Calculated properties

gaseous TaCl4(dmae), name: tetrachloro(2-dimethylaminoethoxo)tantalum by G0W0@ωB97X-D3(BJ)//ωB97X-D3(BJ) (remark: not checked against measurements) → electron binding energy of occupied level 13, numbered downward from the highest with degenerate levels taken together 13.9 eV, electron binding energy of occupied level 14, numbered downward from the highest with degenerate levels taken together 13.9 eV, electron binding energy of occupied level 15, numbered downward from the highest with degenerate levels taken together 14.0 eV, electron binding energy of occupied level 16, numbered downward from the highest with degenerate levels taken together 15.0 eV, electron binding energy of occupied level 17, numbered downward from the highest with degenerate levels taken together 15.7 eV, electron binding energy of occupied level 18, numbered downward from the highest with degenerate levels taken together 16.4 eV
gaseous W(C6H6)(CO)3, name: (benzene)tricarbonyltungsten by G0W0@ωB97X-D3(BJ)//ωB97X-D3(BJ) (remark: not checked against measurements) → electron binding energy of occupied level 13, numbered downward from the highest with degenerate levels taken together 18.5 eV, electron binding energy of occupied level 14, numbered downward from the highest with degenerate levels taken together 20.7 eV, electron binding energy of occupied level 15, numbered downward from the highest with degenerate levels taken together 24.7 eV, electron binding energy of occupied level 16, numbered downward from the highest with degenerate levels taken together 27.5 eV, electron binding energy of occupied level 17, numbered downward from the highest with degenerate levels taken together 33.3 eV